Computed values

(Sb0.875In0.125)2S3 (space group Pnma), random-alloy phase; r2SCAN+rVV10 (remark: The cell didn't keep the structure that is given, since its atoms moved up to 1.0 Å from their sites, so its values are those of a distorted form); average volume per atom: 24.8 Å³/atom
Y0.5Ca0.5B6 (space group Pm-3m), random-alloy phase; r²SCAN; average volume per atom: 9.9 Å³/atom
SrZr0.875Sn0.125O3 (space group I4/mcm), random-alloy phase; r²SCAN (remark: The cell didn't keep the structure that is given, since the atoms of one kind of site moved 0.36 Å together, so its values are those of a distorted form); average volume per atom: 13.8 Å³/atom
Cu2Cd0.25Co0.75SnS4 (space group I-42m), random-alloy phase; r²SCAN; average volume per atom: 19.8 Å³/atom